Computed values

formula  functional  remark  E$_{ad}$, free-atom reference (negative for exothermic adsorption) [eV]
single Cu adatom on Cu(111) with 25% of the surface-layer atoms replaced by Mg  RPBE  the same calculation in r2SCAN+rVV10 missed its lab check on metal adatoms; the added element's arrangement is assumed  -2.569
single Cu adatom on the Ru(0001) surface whose outermost layer is one-quarter Co  DFT-PBEsol  the same calculation in r2SCAN+rVV10 missed its lab check on metal adatoms; the added element's arrangement is assumed  -3.613